- trigonal SnNiTeO₆ [#163]: r²SCAN+U electron effective mass 0.31 m_e
- B2P2N2Br4Cl6 [Cmce]: r²SCAN+rVV10 electron effective mass 4.90 m_e
- orthorhombic ScCuBaTe₃ [#63]: r²SCAN+rVV10 electron effective mass 0.59 m_e
- monoclinic Bi₃AsS₃ [#11]: r²SCAN+rVV10 electron effective mass 0.17 m_e
- orthorhombic PaCuPb₂S₅ [#36]: r²SCAN electron effective mass 8.30 m_e
- cubic TiFeLaSrO₆ [#216]: r²SCAN+U electron effective mass 2.30 m_e
- trigonal ScPdCsCl₆ [#149]: r²SCAN+rVV10 electron effective mass 12.00 m_e
- tetragonal MnKCs₂Cl₆ [#139]: r²SCAN+U+rVV10 electron effective mass 1.60 m_e
- orthorhombic AlK₂RbAs₂ [#72]: r²SCAN+rVV10 electron effective mass 0.20 m_e
- orthorhombic KCs₄H₃F₂ [#71]: r²SCAN+rVV10 electron effective mass 0.80 m_e
- monoclinic C₆H₆N₂O₄S [#4]: r²SCAN+rVV10 electron effective mass 10.00 m_e
- monoclinic niobium pentafluoride (NbF₅) [#12]: r²SCAN+rVV10 electron effective mass 5.70 m_e
- monoclinic Ba₃PoO₆ [#14]: r²SCAN electron effective mass 0.74 m_e
- orthorhombic PtFr₂P₂ [#63]: r²SCAN+rVV10 electron effective mass 0.65 m_e
- orthorhombic RbCsHBr₃ [#63]: r²SCAN+rVV10 electron effective mass 0.42 m_e
- tetragonal TiMg₃SrN₄ [#88]: r²SCAN electron effective mass 0.91 m_e
- triclinic Bi₅O₇F [#2]: r²SCAN+rVV10 electron effective mass 1.10 m_e
- monoclinic C₅H₄CdN₂O₅ [#14]: r²SCAN+rVV10 electron effective mass 3.80 m_e
- monoclinic SnAgAsSe₃ [#11]: r²SCAN+rVV10 electron effective mass 0.32 m_e
- hexagonal In₂Zn₃BaO₇ [#186]: r²SCAN electron effective mass 0.23 m_e
- Nd3Ti3O8Se2 [P21/m]: r²SCAN+U electron effective mass 2.60 m_e
- tetragonal Nb₄CaBaO₁₂ [#123]: r²SCAN electron effective mass 0.46 m_e
- rhombohedral UIn₃Y₃Se₈ [#166]: r²SCAN+rVV10 electron effective mass 9.20 m_e
- Mg6HfO8 [Fm-3m]: r²SCAN electron effective mass 0.39 m_e
- Li2SrHfF8 [I-4]: r²SCAN electron effective mass 34.00 m_e
- monoclinic niobium dioxide (NbO₂) [#14]: r²SCAN electron effective mass 0.63 m_e [lab value: NbO2 (I41/a): electron mass = 13 m_e]
- orthorhombic AgYSrTe₂Se [#63]: r²SCAN+rVV10 electron effective mass 0.58 m_e
- tetragonal PuLi₃O₄ [#139]: r²SCAN electron effective mass 7.00 m_e
- rhombohedral arsenic triacetate (C₆H₉AsO₆) [#161]: r²SCAN+rVV10 electron effective mass 14.00 m_e
- α-gallium oxyhydroxide [#62]: r²SCAN electron effective mass 0.32 m_e
- Cs2FeGaS4 [C2]: r²SCAN+rVV10 electron effective mass 32.00 m_e
- cubic Rb₃SbS₃ [#198]: r²SCAN+rVV10 electron effective mass 2.00 m_e